Calculations on the (110) facet of tetragonal magnesium hafnium platinum antimonide (MgHfPt2Sb2) (I-42d, No. 122) (4.5 Å slab) with DFT-HSE06 (remark: doubtful: it includes the strain energy of another functional's geometry) yield a γ_surf of 1.26 J m-2.
With DFT-PBEsol, we obtain for the (001) surface of VNi (P4/nmm) (10.8 Å film) a γ_surf of 3.47 J m-2.
Calculations on the (001) surface of RaPo (Fm-3m) (14.6 Å film) with DFT-PBEsol yield a γ_surf of 0.25 J m-2.
Calculations on the (110) surface of Fr2Ni3S4 (Fmmm) (5.1 Å film) with DFT-PBEsol yield a γ_surf of 0.70 J m-2.
Calculations on the (010) facet of monoclinic intermetallic Ca3PdNi (P2_1/m, No. 11) (6.2 Å slab) with DFT-PBEsol yield a γ_surf of 0.78 J m-2.
Calculations on the (010) facet of monoclinic magnesium cadmium sulfide (Mg5CdS6) (C2/m, No. 12) (5.5 Å slab) with DFT-PBEsol yield a γ_surf of 1.13 J m-2.
Calculations on the (110) facet of tetragonal intermetallic Mg3Sc4Al (P4/mmm, No. 123) (4.9 Å slab) with DFT (LDA) (remark: doubtful: it includes the strain energy of another functional's geometry) yield a γ_surf of 1.30 J m-2.
With DFT-r2SCAN, we obtain for the (101) surface of RhGa4 (P-421c) (7.9 Å film) (remark: doubtful: the cells may differ in a second way, such as a distortion that only some of them made, so their differences needn't come from the stated change) a γ_surf of 0.45 J m-2.
Calculations on the (001) facet of scheelite-type CrSrO4 (9.2 Å slab) with DFT-PBEsol yield a γ_surf of 0.40 J m-2.
With DFT (LDA), we obtain for the (100) facet of monoclinic intermetallic NiAl2 (C2/m, No. 12) (6.4 Å slab) (remark: doubtful: it includes the strain energy of another functional's geometry) a γ_surf of 1.37 J m-2.
With r²SCAN+D4, we obtain for the (110) facet of CdSiP2 chalcopyrite (14.0 Å slab) (remark: doubtful: it includes the strain energy of another functional's geometry) a γ_surf of 0.93 J m-2.
Calculations on the (100) facet of Fe3C-type Pt3Si (11.0 Å slab) with HSEsol (remark: doubtful: it includes the strain energy of another functional's geometry) yield a γ_surf of 2.03 J m-2.